1. pyrochlore lutetium hafnate: MACE-MPA-0 (machine-learned potential) longitudinal speed of sound in a polycrystal 5.848 km/s, transverse speed of sound in a polycrystal 3.279 km/s, elastic Debye temperature 465.7 K
2. inverse perovskite PbSr3O: revPBE (remark: doubtful) longitudinal speed of sound in a polycrystal 3.781 km/s, transverse speed of sound in a polycrystal 2.370 km/s, elastic Debye temperature 252.8 K
3. cubic AlCuIr (space group F-43m, No. 216): PET-OMat-S (machine-learned potential) longitudinal speed of sound in a polycrystal 4.003 km/s, transverse speed of sound in a polycrystal 0.556 km/s, elastic Debye temperature 76.32 K
4. rock-salt ScN (space group Fm-3m): revTPSS longitudinal speed of sound in a polycrystal 10.03 km/s, transverse speed of sound in a polycrystal 6.234 km/s, elastic Debye temperature 906.6 K [experiment: Debye temperature = 721 K]
5. ReO3-type molybdic anhydride (space group Pm-3m, No. 221): r²SCAN+SOC longitudinal speed of sound in a polycrystal 9.487 km/s, transverse speed of sound in a polycrystal 5.290 km/s, elastic Debye temperature 734.5 K [experiment: MoO3 (Pnma): Debye temperature = 340 K (calorimetric, specific heat)]
6. perovskite-type Rh3LaB, at 4 GPa: PET-OMat-S (machine-learned potential) longitudinal speed of sound in a polycrystal 5.414 km/s, transverse speed of sound in a polycrystal 2.854 km/s, elastic Debye temperature 382.7 K
7. cubic PdFe7 (space group Im-3m, No. 229): MACE-MPA-0 (machine-learned potential) longitudinal speed of sound in a polycrystal 5.875 km/s, transverse speed of sound in a polycrystal 3.053 km/s, elastic Debye temperature 439.1 K
8. cubic cesium cadmium tribromide (space group Pm-3m, No. 221), on the lattice of CsPbBr3: DFT-LDA longitudinal speed of sound in a polycrystal 2.355 km/s, transverse speed of sound in a polycrystal 1.422 km/s, elastic Debye temperature 139.0 K
9. CuTa (space group Pm-3m): GGA-PBEsol longitudinal speed of sound in a polycrystal 4.350 km/s, transverse speed of sound in a polycrystal 1.745 km/s, elastic Debye temperature 240.6 K
10. trigonal AlCuCo (space group P3m1, No. 156): GGA-PBEsol longitudinal speed of sound in a polycrystal 5.763 km/s, transverse speed of sound in a polycrystal 2.932 km/s, elastic Debye temperature 428.0 K
11. AuCu3-type In3Sc: r2SCAN meta-GGA longitudinal speed of sound in a polycrystal 3.711 km/s, transverse speed of sound in a polycrystal 1.885 km/s, elastic Debye temperature 222.3 K
12. YPb3 (space group Pm-3m): PET-MAD-S 1.6 (machine-learned potential) longitudinal speed of sound in a polycrystal 2.441 km/s, transverse speed of sound in a polycrystal 0.820 km/s, elastic Debye temperature 90.65 K